We ran r2SCAN meta-GGA on BaLa₂O₄ (Pnma) and found that its pressure dependence ∂ν_i/∂P of the highest-frequency vibration is 4.4 cm-1/GPa, its mode Grüneisen parameter of the highest-frequency phonon is 0.67, its minimum phonon Gruneisen parameter with a low-frequency cutoff of 50 cm-1 is -0.6 and its bulk modulus is 82 GPa. When alpha-moly disilicide is calculated with r2SCAN meta-GGA, the pressure dependence ∂ν_i/∂P of the highest-frequency vibration is 2.7 cm-1/GPa, the mode Grüneisen parameter of the highest-frequency phonon is 1.33, the minimum phonon Gruneisen parameter with a low-frequency cutoff of 50 cm-1 is 1.33 and the bulk modulus is 218 GPa. Measurements on it find a bulk modulus of 191.8 GPa (tetragonal, sample density 5.991 g/cm3, about 96% dense). We ran r2SCAN meta-GGA on chalcopyrite magnesium germanium diphosphide and found that its pressure dependence ∂ν_i/∂P of the highest-frequency vibration is 7.3 cm-1/GPa, its mode Grüneisen parameter of the highest-frequency phonon is 1.33, its minimum phonon Gruneisen parameter with a low-frequency cutoff of 50 cm-1 is -1.3 and its bulk modulus is 71 GPa. We ran r²SCAN+U on Ca₂NiTeO₆ (P2₁/c) and found that its pressure dependence ∂ν_i/∂P of the highest-frequency vibration is 5.5 cm-1/GPa, its mode Grüneisen parameter of the highest-frequency phonon is 1.16, its minimum phonon Gruneisen parameter with a low-frequency cutoff of 50 cm-1 is 0.79 and its bulk modulus is 151 GPa. We ran r²SCAN+U on BaPr₂NiO₅ (Immm) and found that its pressure dependence ∂ν_i/∂P of the highest-frequency vibration is 9.2 cm-1/GPa, its mode Grüneisen parameter of the highest-frequency phonon is 1.74, its minimum phonon Gruneisen parameter with a low-frequency cutoff of 50 cm-1 is 0.8 and its bulk modulus is 127 GPa. When Ba₄Nb₃O₁₀ (I4/mmm) is calculated with r2SCAN meta-GGA, the pressure dependence ∂ν_i/∂P of the highest-frequency vibration is 4.9 cm-1/GPa, the mode Grüneisen parameter of the highest-frequency phonon is 1.33, the minimum phonon Gruneisen parameter with a low-frequency cutoff of 50 cm-1 is 0.2 and the bulk modulus is 149 GPa. When Ba₃Gd₄O₉ (R3) is calculated with r2SCAN meta-GGA, the pressure dependence ∂ν_i/∂P of the highest-frequency vibration is 7.7 cm-1/GPa, the mode Grüneisen parameter of the highest-frequency phonon is 1.25, the minimum phonon Gruneisen parameter with a low-frequency cutoff of 50 cm-1 is 0.3 and the bulk modulus is 105 GPa. We ran r²SCAN+rVV10 on CdSb₂ (I4₁22) and found that its pressure dependence ∂ν_i/∂P of the highest-frequency vibration is 2.7 cm-1/GPa, its mode Grüneisen parameter of the highest-frequency phonon is 0.54, its minimum phonon Gruneisen parameter with a low-frequency cutoff of 50 cm-1 is -0.9 and its bulk modulus is 36 GPa. When Hf₂Pd₂In (P4/mbm) is calculated with r2SCAN meta-GGA, the pressure dependence ∂ν_i/∂P of the highest-frequency vibration is 2.7 cm-1/GPa, the mode Grüneisen parameter of the highest-frequency phonon is 1.88, the minimum phonon Gruneisen parameter with a low-frequency cutoff of 50 cm-1 is 1.4 and the bulk modulus is 146 GPa. We ran r2SCAN meta-GGA on Ta3B4 (Immm) and found that its pressure dependence ∂ν_i/∂P of the highest-frequency vibration is 4.0 cm-1/GPa, its mode Grüneisen parameter of the highest-frequency phonon is 1.59, its minimum phonon Gruneisen parameter with a low-frequency cutoff of 50 cm-1 is 1.32 and its bulk modulus is 308 GPa. When NbNiSi (Pnma) is calculated with r2SCAN meta-GGA, the pressure dependence ∂ν_i/∂P of the highest-frequency vibration is 3.3 cm-1/GPa, the mode Grüneisen parameter of the highest-frequency phonon is 1.71, the minimum phonon Gruneisen parameter with a low-frequency cutoff of 50 cm-1 is 1.4 and the bulk modulus is 221 GPa. We ran r2SCAN meta-GGA on BaSiTeO₆ (P312) and found that its pressure dependence ∂ν_i/∂P of the highest-frequency vibration is 4.9 cm-1/GPa, its mode Grüneisen parameter of the highest-frequency phonon is 0.73, its minimum phonon Gruneisen parameter with a low-frequency cutoff of 50 cm-1 is 0.06 and its bulk modulus is 110 GPa.